{"compound": "am-HfO₂ with a surface OH concentration of 6.7 per nm²", "system": "surface Hf atom (bonded to 6 O, and to N of the adsorbate; 3.0 Å below the adsorbate-free surface's top heavy atom) beside the adsorbed product of the step O-H* + ZrCp(NMe2)3 → O-Zr(C5H5)(NMe2)2* + HNMe2, adsorption density 0.84 nm⁻²", "method": "r2SCAN ΔSCF on r2SCAN+rVV10 geometries", "remark": "its lab check passed, but had no case like this; one small patch, and a learned potential made the glass; the product may have lower forms; less sure for a transition metal in a compound", "binding energy offset of the hafnium 4f7/2 photoemission peak from the substrate's own peak [eV]": 0.38, "Hf 4f7/2 XPS shift due to initial-state effects, measured from the substrate's own peak [eV]": 0.40, "ΔBE_final(Hf 4f7/2) vs. substrate peak [eV]": -0.02}